Computed values

Within r2SCAN+rVV10, SiO2-MgO-GeO2 glass (21 mol% MgO and 5 mol% GeO2, balance SiO2) (remark: a learned potential made the glass) is found to have a density of 2.504 g/cm³, a Young's modulus of 69.9 GPa, a mean coordination of the cations of 4.13, a mean bond length of 1.724 Å and a formation energy of -2.89 eV/atom.
Within r2SCAN+rVV10, Al2O3-HfO2-La2O3 glass (32.6 mol% Al2O3 and 12.3 mol% La2O3, balance HfO2) (remark: a learned potential made the glass) is found to have a density of 6.377 g/cm³, a Young's modulus of 127 GPa, a mean coordination of the cations of 5.61, a mean bond length of 2.082 Å and a formation energy of -3.52 eV/atom.
Al2O3-doped TiO2 glass (17 mol% Al2O3) was studied in r2SCAN+rVV10 (remark: a learned potential made the glass), where its density equals 3.713 g/cm³, its Young's modulus equals 125 GPa, its mean coordination of the cations equals 5.34, its mean bond length equals 1.908 Å and its formation energy equals -3.26 eV/atom.
Within r2SCAN+rVV10, Al2O3/Nb2O5-doped HfO2 glass (13.4 mol% Al2O3 and 2.9 mol% Nb2O5) (remark: a learned potential made the glass) is found to have a density of 8.059 g/cm³, a Young's modulus of 141 GPa, a mean coordination of the cations of 6.00, a mean bond length of 2.045 Å and a formation energy of -3.56 eV/atom.
Within r2SCAN+rVV10, Hf0.51Al0.23Sc0.18Zr0.08O0.84N0.64 glass (remark: a learned potential made the glass) is found to have a density of 7.399 g/cm³, a Young's modulus of 165 GPa, a mean coordination of the cations of 5.49, a mean bond length of 2.085 Å and a formation energy of -2.73 eV/atom.
amorphous Fe61B20P19 was studied in DFT (r2SCAN) (remark: a learned potential made the glass), where its density equals 6.685 g/cm³, its mean coordination equals 11.2, its mean bond length equals 2.423 Å and its formation energy equals -0.0960 eV/atom.
Within r2SCAN+rVV10, La2O3-Al2O3-ZrO2-HfO2 glass (31.7 mol% ZrO2, 19 mol% Al2O3 and 9.5 mol% HfO2, balance La2O3) (remark: a learned potential made the glass) is found to have a density of 5.658 g/cm³, a Young's modulus of 93.3 GPa, a mean coordination of the cations of 6.10, a mean bond length of 2.283 Å and a formation energy of -3.62 eV/atom.
Te64Si20Ge16 glass was studied in r2SCAN+rVV10 (remark: a learned potential made the glass), where its density equals 4.775 g/cm³, its Young's modulus equals 19.4 GPa, its mean coordination equals 2.73, its mean bond length equals 2.592 Å and its formation energy equals 0.0310 eV/atom.
Al2O3-HfO2-Sc2O3-Ta2O5 glass (30.5 mol% Al2O3, 7.8 mol% Sc2O3 and 3.5 mol% Ta2O5, balance HfO2) was studied in r2SCAN+rVV10 (remark: a learned potential made the glass), where its density equals 6.561 g/cm³, its Young's modulus equals 150 GPa, its mean coordination of the cations equals 5.60, its mean bond length equals 1.995 Å and its formation energy equals -3.48 eV/atom.
amorphous Zr54Hf23Mg23 oxide was studied in r2SCAN+rVV10 (remark: a learned potential made the glass), where its density equals 6.083 g/cm³, its Young's modulus equals 137 GPa, its mean coordination of the cations equals 6.15, its mean bond length equals 2.105 Å and its formation energy equals -3.55 eV/atom.
Within r2SCAN+rVV10, Ta2O5-TiO2-GeO2-SiO2 glass (29 mol% Ta2O5, 23.2 mol% GeO2 and 11.6 mol% SiO2, balance TiO2) (remark: a learned potential made the glass) is found to have a density of 5.627 g/cm³, a Young's modulus of 84.5 GPa, a mean coordination of the cations of 5.11, a mean bond length of 1.885 Å and a formation energy of -2.86 eV/atom.
Within r2SCAN+rVV10, amorphous Ge23Sb8Se49Te20 (remark: a learned potential made the glass) is found to have a density of 4.664 g/cm³, a Young's modulus of 16.0 GPa, a mean coordination of 2.60, a mean bond length of 2.508 Å and a formation energy of -0.129 eV/atom.